Task: estimate the r²SCAN+rVV10 result for a free-standing (101) film of 5 cation layers cut from tetragonal (P42/nmc) Hf0.5Zr0.5O2 (indexed on a 3.6 × 3.6 × 5.2 Å cell, Hf and Zr in alternate planes, with 3 NH3 taken up on each face per 45 Å² cell) (remark: not checked against measurements; it may have no barrier to the lower form; some molecules are loosely bound and turn easily; sensitive to the arrangement of H; only metastable).
Answer: mean Bader charge of NH3 bound to no cations (at the face with the higher vacuum level) 0.00 e, ⟨d(NH₃–cation)⟩ for NH₃ bound to 1 cation (higher-vacuum-level surface) 2.33 Å, average partial charge (Bader) on NH₃ attached to 1 cation on the face where the vacuum level is higher 0.05 e, average bond length of 2-fold coordinated O at the surface with the higher vacuum level 2.04 Å, average Bader charge of O bonded to 2 cations at the surface with the higher vacuum level -1.30 e and average bond length of 3-fold coordinated O at the surface with the higher vacuum level 2.13 Å